At the rev-vdW-DF2//r²SCAN+rVV10 level, the reaction Sb(CH3)3(g) → Sb(CH3)2* + CH3* (dissociative adsorption; Sb(CH3)2 goes to the In atom and CH3 to the P atom) at the two atoms of one dimer (bare In and bare P) on clean InP(001)-(2×4) with surface heterodimers (in-plane supercell area 2.77 nm²) (remark: r2SCAN+rVV10 missed its lab check on barriers) shows an activation energy from the adsorbed state of 2.25 eV, an E_TS relative to separated reactants of 1.58 eV and a ΔE‡_rev of 2.64 eV.

According to ωB97M-V//ωB97X-D3(BJ), gaseous InH3(OMe2) (name: (dimethyl ether)trihydridoindium) (remark: not checked against measurements) has a vertical ionization energy of 9.76 eV, an adiabatic electron affinity (anion is a weakly bound complex of fragments) of 0.14 eV and a VDE (anion optimizes to a loose complex of fragments) of 1.33 eV.

At the RPBE//rev-vdW-DF2 level, the reaction CH3CH2OH* + Cl* → CH3CH2O* + HCl* on the Cu(111) surface (remark: not checked against measurements) shows a Δ_rE for separately adsorbed species of 0.95 eV.

According to DFT-PBEsol, N1 Ti1 (Fm-3m, cubic) ([100] compression with full transverse and shear relaxation) (remark: past the first instability in r2SCAN) has a compressive true stress σ_true at 26% compressive strain of 525.9 GPa, a compressive true stress σ_true at 28% compressive strain of 559.9 GPa and a compressive true stress σ_true at 30% compressive strain of 576.5 GPa.

According to DD-r²SCAN + one-dimensional multiphonon theory with HSE06 coupling, a gold substitutional on gallium in Ga1 In1 O4 Zn1 (P2/m, monoclinic) (ordered cations, spin moment of 0 μB in the 0 charge state and 1 μB in the -1 charge state) (remark: other routes probably dominate; such values missed their lab check badly, and real capture can be far faster) has a hole trapping cross-section at 300 K, direct multiphonon mechanism, trap charge -1 before capture of 7.1e-24 cm².

At the DFT (r2SCAN) level, Ni3Sn-type Mg3Cd (DFT-r2SCAN optimised crystal structure) shows a ρ₀λ product along a (constant mean free path approximation) of 13.7 ×10⁻¹⁶ Ω m², a ρ₀λ product along c (constant mean free path approximation) of 15.2 ×10⁻¹⁶ Ω m² and a ρ_0λ from the directionally averaged conductivity in the constant-mean-free-path approximation of 14.2 ×10⁻¹⁶ Ω m².

At the r²SCAN+rVV10 level, a 4-layer stack of H-MoTe2 in AbA BcB AbA BaB stacking (bottom-up stacking notation, uppercase anions) shows a vertical distance between the adjacent surface atomic planes of layers 1 and 2, counted from the bottom of 3.568 angstrom, a vertical distance between the adjacent surface atomic planes of layers 2 and 3, counted from the bottom of 3.566 angstrom and a vertical distance between the adjacent surface atomic planes of layers 3 and 4, counted from the bottom of 3.528 angstrom.

At the ωB97M-V without VV10//ωB97X-D3(BJ) level, gaseous Nb(SH) (name: (sulfanyl)niobium) shows a total dipole moment of 3.62 D.

At the ωB97M(2) with measured sublimation enthalpies and rev-vdW-DF2's formation energy of the solid level, the reaction 3 Ir(CH2CHCH2)3(g) + 5 SiH3CH3(g) → Ir3Si5(s) + 9 CH3CHCH2(g) + 5/2 C2H4(g) + 11/2 H2(g) (remark: the same calculation in ωB97M-V missed its lab check) shows an enthalpy change of the reaction at 298 K of -4.95 eV.

According to ωB97M-V//ωB97X-D3(BJ), gaseous GaBr3(NCMe) (name: (acetonitrile)tribromogallium) has a Br 4p component of the MO hosting the attached electron after dissociation of the anion of 39 %, a Ga 4s component of the MO hosting the attached electron after dissociation of the anion of 34 %, a Ga 4p component of the MO hosting the attached electron after dissociation of the anion of 21 %, an excess-electron orbital weight outside the occupied shells of the isolated atoms (dissociated anion) of 6 % and a r.m.s. radius of the captured electron's orbital in the anion after dissociation of 2.2 angstrom.

At the DFT (r2SCAN) level, Si substituting for Mo at the Σ5 (310)[001] symmetric tilt grain boundary in bcc Mo (Si boundary coverage Γ = 1/(0.31 nm²), extension normal to the boundary at 0 K with the in-plane lattice clamped, bicrystal with 52 sites, least width 5.2 Å and 13 Å between adjacent boundaries) (remark: not checked against measurements; too small to tell from the scatter between runs) shows a theoretical tensile strength change compared with the solute-free boundary of -4.4 %.

According to rev-vdW-DF2//r²SCAN+rVV10, the ligand transfer O* + SOCl2 → O-SOCl* + Cl*, which hands Cl to a top Zr atom (originally bonded to 6 O) on clean (-111)-oriented slab of monoclinic ZrO2 (1.33 nm² slab cell) (remark: not checked against measurements) has a ΔE_ads before reaction (negative if bound) of -0.98 eV.

At the DFT (LDA) level, Mg and Ta co-doped wurtzite AlN (16.7% and 8.33% of cation sites, respectively) (fully relaxed, one Al36Mg8Ta4N48 SQS, lowest unconstrained polarization switching pathway found for 48 f.u.) (remark: not checked against measurements) shows a ferroelectric switching barrier of 81.0 meV per formula unit.

According to DFT (r2SCAN), Si on Al's site in L12 Al3Sc (Pm-3m) (remark: not checked against measurements) has a V_rel of -3.7 Å3, a lower bound over defect orientations of the formation energy change per unit tensile biaxial strain in the (001) plane of 28 meV/%, a biaxial strain coefficient of the defect formation energy ((001) plane, tensile positive), highest value over all orientations of 48 meV/%, a rate of change of the formation energy with uniaxial-stress tensile strain along [100], lowest value over orientations of 4 meV/% and a maximum ∂E_form/∂ε over orientations, uniaxial tension along [100] with lateral relaxation of 20 meV/%.

According to r²SCAN ΔSCF on r²SCAN+rVV10 geometries, a C atom (in a molecule with no bond to the surface; bonded to H, C and S; one of 2 alike) of intact adsorbed thiophene on amorphous Al2O3 surface at a coverage of 7.2 OH per nm² (adsorbed at a surface density of 0.90 × 10¹⁴ per cm²) (remark: its lab check passed, but had no case like this; one small patch, and a learned potential made the glass; the surface is metastable, as it has a lower form; a bond of the surface opens) has a binding energy E_b of the carbon 1s level with respect to the vacuum level of the surface without adsorbates (calibrated to one measured line) of 289.88 eV.

According to r²SCAN molecular dynamics, one impact of a neutral 8 eV He atom on bare W(100) surface (incident at 90° to the surface plane, undeflected path 0.81 and 1.67 Å from W atoms at the top and 1.5 Å below it, respectively, target temperature 0 K, depth increasing inward from the highest host atom) (remark: one trajectory, not a mean) has a ΔPE at 19.3 fs of 1.68 eV, a ΔPE at 23.1 fs of 1.54 eV, a ΔPE at 30.5 fs of 0.96 eV, a ΔPE at 37.5 fs of 0.35 eV, a ΔPE at 44.3 fs of 0.23 eV and a ΔPE at 51.1 fs of 0.22 eV.

At the r²SCAN+rVV10 level, a surface Co atom (bonded to H and 9 Co; level with the adsorbate-free surface's top heavy atom; one of 6 alike) beside reacted AsH3 (split into As (on Co) and 3 × H (on Co)) on bare Co(0001) (coverage 1.19 per nm²) (remark: other products may be lower) shows a cobalt–hydrogen bond length of 1.73 angstrom, a shortest Co–Co bond of 2.40 angstrom and a largest bonded Co–Co distance of 2.48 angstrom.

According to transition-state theory on optB88-vdW//r²SCAN+rVV10, the reaction N-H* + Ru(EtCp)2 → N-Ru(EtCp)* + EtCpH (Ru(EtCp)2 = bis(ethylcyclopentadienyl)ruthenium) at a full inhibitor layer of benzoic acid (bound by PhCOOH + NH2* → C7H5O2* + NH3; 4.3 per nm²), less one molecule per cell, on amorphous Si3N4 with surface densities of 4.3 NH2 and 4.3 NH per nm² (supercell area 1.16 nm², p_gas = 10 Pa) (remark: not checked against measurements; from a constrained structure, not a true saddle; its edge-sharing tetrahedra may be unusually reactive; one patch of a glass that a learned potential made; the slab has a lower form; with estimated vibrations) has an Arrhenius activation energy for reaction from the adsorbed state (250 °C) of 5.25 eV, a base-10 logarithm of the unimolecular rate constant from the adsorbed state in s⁻¹ at 250 °C of -37.7 and a log10 of the reaction probability per impingement at T = 250 °C of -46.9.

At the ωB97X-D3(BJ) level, gaseous MgF(OH)⁻ (doublet, anion of: fluoro(hydroxo)magnesium) shows a zero-point energy of 0.374 eV.

At the HSE06 + transition-state theory with a kT/h prefactor level, oxygen atom at a regular site near the amorphous HfO2/amorphous InGaZnO4 interface (6.4 Å into the amorphous InGaZnO4 from interface 1, total charge +1, reaction: O-H → H on another O, sought towards the channel's middle) (remark: one path at one site in one model; not checked against measurements) shows a log10 of the ZPE-corrected reverse rate constant in s⁻¹ at 125 °C of 9.8 and a log10 of the ZPE-corrected reverse rate constant in s⁻¹ at 400 °C of 11.3.

At the CCSD(T)//PBE0-D3(BJ) level, the gas-phase reaction SnCl2(OH)2 → SnCl2(OH) + OH (remark: not checked against measurements) shows a bond strength as the dissociation enthalpy at T = 298 K of 364.8 kJ mol⁻¹.

According to DFT (r2SCAN), an O atom (bonded to 4 In; 2.92 Å from the defect) at interstitial H (charge +1; as a hydroxyl; nearest metals In at 2.7 Å, Ga at 2.7 Å, In at 2.7 Å, In at 2.8 Å and In at 2.9 Å) in a-In–Ga–Zn–O with cation ratio In:Ga:Zn = 4:1:1 (remark: such values missed their lab check; a learned potential made the glass) has a ¹⁷O NMR quadrupolar coupling parameter C_Q of 1.11 MHz and an electric field gradient asymmetry parameter of 0.23.

At the B3LYP-D4/C-PCM level, the first intermediate in the aqueous cleavage of the Si-O bond of Si(OH)2F-OSiH3 (a cluster model of SiO2) by HF with acetic acid (3 further explicit waters, etchant at 1 mol/L, its parts already together, associative path; at this point: adduct) shows a silicon–oxygen separation along the bond to the leaving group of 1.656 angstrom.

According to HISS, a Si vacancy near the interface of SiO2 on 4H-SiC(11-20) (5.3 Å into the 4H-SiC from interface 2, at a site bonded to 4 C) (remark: one site in one model; shallow levels aren't counted; the defect moves or rebonds away from this site) has an equilibrium defect charge at E_F − E_V = 0, referenced to the 4H-SiC valence band of 2 e and a q(E_F = E_C), 4H-SiC of -3 e.

At the ωB97M-V/SMD//B3LYP-D4 with 12 explicit outer waters and a learned potential's vibrations level, the aqueous conversion of [Cd(C3H4N2)(H2O)5]²⁺ (octahedral, singlet, ligand bound by 1 ring N, protonated at ring N) to [Cd(C3H4N2)(H2O)6]²⁺ (pentagonal bipyramidal, singlet, ligand bound by 1 ring N, protonated at ring N) (balanced by liquid water; ligand, in any protonation state: imidazole) (remark: not checked against measurements; unsure by about 10 kJ/mol) shows a standard Gibbs energy change (ΔG°, 25 °C) of 14.0 kJ mol⁻¹.

At the r²SCAN+rVV10 level, m-phase Hf0.5Zr0.5O2 (P21/c), Sc dopant at 6.25% of cation sites, O vacancies at 1.56% (charge-compensating) and 3.12% (uncompensated) of O sites (unstressed, disorder represented by a single Hf15Zr15Sc2O61 quasirandom cell) (remark: not checked against measurements) shows a mean static dielectric constant at fixed strain of 18.3, an average high-frequency dielectric constant ε_∞ of 5.03, a lowest principal static dielectric constant at constant strain of 15.3, an intermediate principal static κ at fixed strain of 19.1 and a largest eigenvalue of the static dielectric tensor at fixed strain of 20.4.

At the r²SCAN+rVV10 level, a short-circuited metal-ferroelectric-metal capacitor of P4mm BaTiO3(001) with NiO2-terminated LaNiO3(001) as the metal (ferroelectric thickness 17 cation layers, BaO terminal planes, cubic perovskite LaNiO3 contacts strained to match the film, ideally abrupt interfaces, one domain) (remark: the same calculation in HSE06 missed its lab check; sensitive to spin; a band edge is near the Fermi level in r2SCAN+rVV10, so carriers may spill into the film) shows an electron injection barrier at the electrode from which the polarization points away of 2.09 eV, a Schottky barrier for electrons Φ_Bn (P toward the contact) of 1.33 eV, a p-type Schottky barrier with polarisation pointing away from the interface of 0.11 eV and a p-type Schottky barrier with polarisation pointing towards the interface of 0.88 eV.

According to DFT (r2SCAN), ruthenium diffusing by the vacancy mechanism in N1 V1 (P-6m2, hexagonal) (replacing vanadium, paired with a vacancy on the V sublattice, rich limits from elemental solids or vacancy formation energy falling to zero, secondary compounds ignored) (remark: this method missed its lab check; diffusion in real samples may be far faster) has an activation energy for diffusion including vacancy formation in the vanadium-rich limit of 6.96 eV and an activation energy for diffusion including vacancy formation in the nitrogen-rich limit of 4.25 eV.

At the ωB97M-V//ωB97X-D3(BJ) level, the gas-phase dissociation AlMe2(NEt2)⁺ → AlMe(NEt2) + CH3⁺ (remark: not checked against measurements) shows an energy change on dissociation at 0 K of 6.02 eV.

At the PBE0-D3(BJ) level, the gas-phase reaction TiCpCl3 → TiCl3 + Cp (remark: not checked against measurements) shows a bond strength as the dissociation enthalpy at T = 298 K of 301.6 kJ mol⁻¹ and a reaction entropy ΔS_r (298 K, 1 bar) of 219 J/(mol K).

At the LAK on r²SCAN geometries level, an O atom (bonded to 1 In and 3 Zn; 3.03 Å from the defect) at an O vacancy (charge +2; the missing O was bonded to 1 In and 2 Ga; nearest metals In at 2.2 Å, Ga at 3.0 Å, Ga at 3.0 Å, Zn at 3.1 Å and Ga at 3.4 Å) in amorphous In-Ga-Zn oxide (In:Ga:Zn = 1:1:2) (remark: such values missed their lab check; a learned potential made the glass) shows a ¹⁷O NMR quadrupolar coupling parameter C_Q of -1.58 MHz.

At the CCSD(T)//ωB97X-D3(BJ) level, the gas-phase dissociative ionization e⁻ + Co(OMe)2 → Co(OMe)⁺ + OCH3 + 2 e⁻ (remark: not checked against measurements) shows a thermochemical threshold E_th(0 K) of 11.74 eV.